Computed values

Within r2SCAN+rVV10, the tetragonal polymorph of ZrO2 (P42/nmc) with 12.5% of its cation sites taken by Gd and 12.5% by Ta (zero external stress, random alloy modelled by one Zr24Gd4Ta4O64 SQS) is found to have a mean qB(Gd) of 2.23 e, a mean qB(Zr) of 2.70 e, a mean qB(Ta) of 2.99 e and a mean qB(O) of -1.34 e.
Within r2SCAN+rVV10 on rescaled rev-vdW-DF2 geometries, Sn-substituted RuAl(100) (Al-terminated, one Al → Sn, site depth 2.8 Å) (remark: the same calculation in rev-vdW-DF2 missed its lab check on pure metals) is found to have a formation energy of substitutional Sn on the Al site (relative to bulk solid α-Sn and Al) of 1.42 eV and a ΔE_seg (this site minus the equivalent site at 5.8 Å depth) of 0.09 eV.
A Cl atom (bonded to Hf; accepting an H bond from O; one of 4 alike) of intact adsorbed HfCl4 on α-cristobalite SiO2(101) with 2.4 OSiMe3 and 2.4 OH per nm² (coverage 0.61 per nm²) was studied in PBEsol ΔSCF on r2SCAN+rVV10 geometries (remark: its lab check passed, but had no case like this; one of several forms of this termination), where its Cl 2p3/2 XPS peak position on a binding-energy scale zeroed at the adsorbate-free surface's vacuum level and calibrated with one measured line equals 204.09 eV.
Sr-substituted polar orthorhombic HfO2 with Sr on 6.25% of cation sites and 3.12% of the O sites vacant to compensate it (film orientation (001), +2% biaxial strain, Hf30Sr2O62 simulation cell, one quasi-random structure) was studied in DFT (LDA) (remark: not checked against measurements), where its a lattice parameter equals 5.311 Å, its lattice constant b equals 5.081 Å and its unit-cell dimension along the c axis equals 4.981 Å.
A surface Cu atom (bonded to 9 Cu, and to N of the adsorbate; 0.1 Å above the adsorbate-free surface's top heavy atom; one of 3 alike) beside adsorbed atomic N on clean Cu(111) (θ = 1.14 nm⁻²) was studied in RPBE ΔSCF on r2SCAN+rVV10 geometries, where its Cu 2p3/2 binding energy (referenced to the Fermi level, calibrated to one measured line) equals 932.79 eV and its Cu 2p3/2 relative binding energy (substrate line set to zero) equals -0.02 eV.
An N atom (in C6H18HfN3; bonded to 2 C and Hf; N-C 1.45 Å, N-Hf 2.07 Å) of the adsorbed product of the step N-H* + Hf(NMe2)4 → N-Hf(NMe2)3* + HNMe2 on Si3N4 (amorphous, 4.3 NH2 + 4.3 NH per nm²) (θ = 0.86 nm⁻²) was studied in HSE06 ΔSCF on r2SCAN+rVV10 geometries (remark: its lab check passed, but had no case like this; one small patch, and a learned potential made the glass; the surface is metastable, as it has a lower form; the product may have lower forms), where its N 1s XPS peak position on a binding-energy scale zeroed at the adsorbate-free surface's vacuum level and calibrated with one measured line equals 401.89 eV and its N 1s relative binding energy (substrate line set to zero) equals 0.82 eV.
Within PBE0-D3(BJ), the gas-phase reaction Li(NMe2) → Li + NMe2 (remark: not checked against measurements) is found to have a ΔH_diss(298 K) of the bond of 217.5 kJ/mol and an entropy of reaction, ΔS_rxn (T = 298 K, P = 1 bar) of 125 J/(mol K).
A C_O center in cuprite (cuprous oxide) was studied in r2SCAN with HSE06 band edges, where its zero-phonon line for hole capture in charge state -1 equals 1.27 eV, its Franck–Condon relaxation energy on hole trapping by the -1 charge state equals 0.08 eV and its free-to-bound emission linewidth at 300 K (hole capture in charge state -1) equals 0.15 eV.
Cleavage on the (11-20) plane of TaN (space group P-6m2) (WC-type structure, cut between atomic planes 1.47 Å apart, with Ta and N outermost on both sides) was studied in DFT-r2SCAN (remark: r2SCAN probably overstates the clean faces' magnetism), where its traction at a rigid opening displacement of 0.15 Å equals 36.3 GPa, its traction at a rigid opening displacement of 0.3 Å equals 57.1 GPa, its traction at a rigid opening displacement of 0.45 Å equals 66.3 GPa, its traction at a rigid opening displacement of 0.55 Å equals 67.7 GPa, its traction at a rigid opening displacement of 0.6 Å equals 67.4 GPa and its traction at a rigid opening displacement of 0.8 Å equals 61.4 GPa.
Within CCSD(T)//ωB97X-D3(BJ), gaseous GeCl2(OMe) (name: dichloro(methoxo)germanium) (remark: not checked against measurements) is found to have a vertical ionisation energy (VIE) of 9.11 eV, an IP_ad of 7.94 eV, a VEA of 2.52 eV, an EA_ad of 3.53 eV and an E(neutral) − E(anion) at the anion's equilibrium geometry of 4.39 eV.
SiCl adsorbed on IrSi(011) with Si termination (axes b < a < c) (1.57 nm² surface supercell) was studied in r2SCAN+rVV10//rev-vdW-DF2 (remark: not checked against measurements), where its average formation energy ΔE_form per adsorbed species at 0.6 adsorbates/nm², with gaseous SiH4, HCl and H2 as references equals -1.96 eV, its average formation energy ΔE_form per adsorbed species at 2.5 adsorbates/nm², with gaseous SiH4, HCl and H2 as references equals -2.29 eV, its average formation energy ΔE_form per adsorbed species at 3.8 adsorbates/nm², with gaseous SiH4, HCl and H2 as references equals -2.25 eV, its average formation energy ΔE_form per adsorbed species at 5.1 adsorbates/nm², with gaseous SiH4, HCl and H2 as references equals -2.20 eV, its average formation energy ΔE_form per adsorbed species at 5.7 adsorbates/nm², with gaseous SiH4, HCl and H2 as references equals -2.11 eV and its average formation energy ΔE_form per adsorbed species at 6.4 adsorbates/nm², with gaseous SiH4, HCl and H2 as references equals -2.01 eV.
Within transition-state theory with Eckart tunneling on ωB97M-V//ωB97X-D3(BJ), the gas-phase protolysis Ru(C2H5)Cp(CO)2 + HCOOH → Ru(HCOO)Cp(CO)2 + C2H6 (remark: this method missed its lab check on rates; one step's saddle wasn't found in DFT) is found to have a log10 of the reaction efficiency k/k_coll at 100 °C in the high-pressure limit of -19.6, a log10 of the reaction efficiency k/k_coll at 200 °C in the high-pressure limit of -16.6, a log10 of the reaction efficiency k/k_coll at 300 °C in the high-pressure limit of -14.7 and a log10 of the reaction efficiency k/k_coll at 400 °C in the high-pressure limit of -13.3.
Within ωB97M(2)//PBE0-D3(BJ), the gas-phase reaction SnMe2F2 → SnMeF2 + Me is found to have a ΔH_diss(298 K) of the bond of 295.0 kJ/mol.
Within r2SCAN-D4//ωB97X-D3(BJ) (ωB97X-V for some structures), the gas-phase oxidative addition Ru(PhEt) + H2 → RuH2(PhEt) (PhEt: ethylbenzene) (remark: the same calculation in ωB97M-V missed its lab check on transition metals' reaction enthalpies) is found to have an enthalpy of reaction at 298 K of -154.8 kJ/mol.
A surface Mo atom (bonded to 10 Mo, and to C of the adsorbate; level with the adsorbate-free surface's top heavy atom; one of 3 alike) beside the adsorbed product of the step SiMe3* → SiMe2* + Me* (earlier: SiMe3(NMe2) dissociates at its bond to NMe2) on bare Mo(110) (coverage 0.89 per nm²) was studied in RPBE ΔSCF on r2SCAN+rVV10 geometries (remark: its lab check passed, but had no case like this; the product may have lower forms), where its Mo 3d5/2 binding energy (referenced to the Fermi level, calibrated to one measured line) equals 227.74 eV and its Mo 3d5/2 relative binding energy (substrate line set to zero) equals -0.16 eV.
Within r2SCAN+rVV10, Si2H6 adsorbed on OH-terminated amorphous Al2O3 (7.2 OH nm⁻²) (1.11 nm² surface unit cell) (remark: not checked against measurements; includes a surface proton's move; one patch of a glass that a learned potential made; the slab has a lower form) is found to have a molecular adsorption energy (negative if bound) of -0.67 eV.